According to r2SCAN, YNi2Sn3 (space group I4/mmm) has a colour CIELAB (L*) of 75, a colour CIELAB (a*) of 2, a colour CIELAB (b*) of 2 and a colour CIELAB (C*) of 3. At the r2SCAN level, TiFeRhGe (space group F-43m) shows a colour CIELAB (L*) of 74, a colour CIELAB (a*) of 3, a colour CIELAB (b*) of -7 and a colour CIELAB (C*) of 8. At the r2SCAN level, Mg14ZnGa (space group Amm2) shows a colour CIELAB (L*) of 96, a colour CIELAB (a*) of 0.00, a colour CIELAB (b*) of 0.00 and a colour CIELAB (C*) of 0.00. At the r2SCAN level, Fe3Co3Ge2 (space group #47) shows a colour CIELAB (L*) of 79, a colour CIELAB (a*) of 1, a colour CIELAB (b*) of 3 and a colour CIELAB (C*) of 4. At the r2SCAN level, SrMgSn2 (space group #123) shows a colour CIELAB (L*) of 86, a colour CIELAB (a*) of 1, a colour CIELAB (b*) of 3 and a colour CIELAB (C*) of 4. At the r2SCAN level, Y3Mg2AgAu2In (space group #38) shows a colour CIELAB (L*) of 81, a colour CIELAB (a*) of -1, a colour CIELAB (b*) of 5 and a colour CIELAB (C*) of 5. According to r2SCAN, La3RuTl (space group #176) has a colour CIELAB (L*) of 76, a colour CIELAB (a*) of 5, a colour CIELAB (b*) of 1 and a colour CIELAB (C*) of 5. At the r2SCAN level, AcMg4In2 (space group #166) shows a colour CIELAB (L*) of 84, a colour CIELAB (a*) of 0.00, a colour CIELAB (b*) of -2 and a colour CIELAB (C*) of 2. At the r2SCAN level, ZrAl8C7 (space group #166) shows a colour CIELAB (L*) of 62, a colour CIELAB (a*) of -2, a colour CIELAB (b*) of 2 and a colour CIELAB (C*) of 3. According to r2SCAN, LaYMgZn (space group #99) has a colour CIELAB (L*) of 81, a colour CIELAB (a*) of 2, a colour CIELAB (b*) of 1 and a colour CIELAB (C*) of 2. According to r2SCAN, ordered ZrTiSb0.5As0.5 (space group #107) has a colour CIELAB (L*) of 76, a colour CIELAB (a*) of 0.00, a colour CIELAB (b*) of 3 and a colour CIELAB (C*) of 3. At the r2SCAN level, YPd2GaSi (space group #129) shows a colour CIELAB (L*) of 79, a colour CIELAB (a*) of -1, a colour CIELAB (b*) of 13 and a colour CIELAB (C*) of 14.